DFT results

crystal	symmetry	case	method	remark	result
Sr2Pt3Ga4Sn	P-4m2, tetragonal	neutral platinum vacancy (V_Pt) (5-fold site), simulation box of 30 atoms	r2SCAN	-	mean outward shift of the defect site's first shell of neighbours -0.045 Å; largest shift of a host atom 0.379 Å
LaCuCdAs2	P3m1, trigonal	neutral lanthanum vacancy (V_La), 45-atom host supercell, chemical potentials taken from the elemental phases	PBEsol	doubtful	formation energy 5.1 eV
(001)-oriented Rh8Co surface	I4/mmm, tetragonal	7.5 Å thick	LDA	not the ground state	work function 5.3 eV
Ba2SrV2O8	R-3m	neutral Sr-on-Ba antisite, 26-atom cell	PBEsol	-	calculated widest gap near the Fermi level 3.644 eV; calculated gap between filled and empty levels 3.644 eV